{"compound": "Sr2In7", "space_group": "P-3m1, No. 164", "method": "r2SCAN", "formation energy [eV per atom]": -0.4}
{"compound": "MgIr4B3", "space_group": "Pmmm, No. 47", "method": "r2SCAN", "formation energy [eV per atom]": -0.4}
{"compound": "CaAgSb2", "space_group": "P4/nmm, No. 129", "method": "r2SCAN+rVV10", "formation energy [eV per atom]": -0.5}
{"compound": "Y3ScGa12", "space_group": "P4/mmm, No. 123", "method": "r2SCAN", "formation energy [eV per atom]": -0.5}
{"compound": "C13H9N3O2", "space_group": "P2_1, No. 4", "method": "r2SCAN+rVV10", "formation energy [eV per atom]": 0.0}
{"compound": "Ba2SrSn2Sb4", "space_group": "C2/m", "method": "r2SCAN+rVV10", "formation energy [eV per atom]": -0.8}
{"compound": "La2ZnSe4", "space_group": "P2_1/m, No. 11", "method": "r2SCAN+rVV10", "formation energy [eV per atom]": -1.8}
{"compound": "La2YRh4Sb3", "space_group": "P-4m2, No. 115", "method": "r2SCAN", "formation energy [eV per atom]": -1.0}
{"compound": "YBO2Te", "space_group": "Cmc2_1, No. 36", "method": "r2SCAN", "formation energy [eV per atom]": -2.5}
{"compound": "Y2Ni3PdP4", "space_group": "P-4m2, No. 115", "method": "r2SCAN", "formation energy [eV per atom]": -1.0}
{"compound": "TiNiIrZn", "space_group": "F-43m", "method": "r2SCAN", "formation energy [eV per atom]": -0.6}
{"compound": "CrAl2", "space_group": "Pnma", "method": "r2SCAN", "formation energy [eV per atom]": -0.1}
{"compound": "MgCuGa", "space_group": "Imma, No. 74", "method": "r2SCAN", "formation energy [eV per atom]": -0.2}
{"compound": "KLiFeBr4", "space_group": "I-4", "method": "r2SCAN+U+rVV10", "formation energy [eV per atom]": -1.3}
{"compound": "Y2Ga12Al", "space_group": "P4/nbm, No. 125", "method": "r2SCAN", "formation energy [eV per atom]": -0.3}
{"compound": "Sc4Pd3Pt2", "space_group": "C2/m, No. 12", "method": "r2SCAN", "formation energy [eV per atom]": -1.0}
{"compound": "LaPd3Bi3", "space_group": "P6_3/m, No. 176", "method": "r2SCAN+rVV10", "formation energy [eV per atom]": -0.6}
{"compound": "La3RuPd2", "space_group": "Cmmm", "method": "r2SCAN", "formation energy [eV per atom]": -0.6}
{"compound": "YAu2Al5", "space_group": "Immm", "method": "r2SCAN", "formation energy [eV per atom]": -0.5}
{"compound": "Ni2RhP", "space_group": "Cmcm, No. 63", "method": "r2SCAN", "formation energy [eV per atom]": -0.5}
{"compound": "LaMgPd4Zn2", "space_group": "R-3m", "method": "r2SCAN", "formation energy [eV per atom]": -0.7}
{"compound": "Ce2MnO2S2", "space_group": "C2/m", "method": "r2SCAN", "formation energy [eV per atom]": -2.7}
{"compound": "K3Ag2HgF9", "space_group": "C2/m, No. 12", "method": "r2SCAN", "formation energy [eV per atom]": -2.1}
{"compound": "FeNiRhPd", "space_group": "Pmmm, No. 47", "method": "r2SCAN", "formation energy [eV per atom]": -0.1}
{"compound": "MgIn4Sn5", "space_group": "P4/mmm, No. 123", "method": "r2SCAN", "formation energy [eV per atom]": 0.1}
{"compound": "La6O5N", "space_group": "C2/m", "method": "r2SCAN", "formation energy [eV per atom]": -2.8}
{"compound": "KNaMnCl4", "space_group": "P2_1/m, No. 11", "method": "r2SCAN+U+rVV10", "formation energy [eV per atom]": -1.9}
{"compound": "La4Ir2Sn3Ge2", "space_group": "C2/m, No. 12", "method": "r2SCAN", "formation energy [eV per atom]": -0.8}
{"compound": "HfNbSe4", "space_group": "P2/m", "method": "r2SCAN+rVV10", "formation energy [eV per atom]": -1.2}
{"compound": "Sc2WMn5B2", "space_group": "P4/mbm, No. 127", "method": "r2SCAN", "formation energy [eV per atom]": -0.2}
{"compound": "La3OS3", "space_group": "Pnma, No. 62", "method": "r2SCAN", "formation energy [eV per atom]": -2.8}
{"compound": "La2SnSe4", "space_group": "C2/m, No. 12", "method": "r2SCAN+rVV10", "formation energy [eV per atom]": -1.7}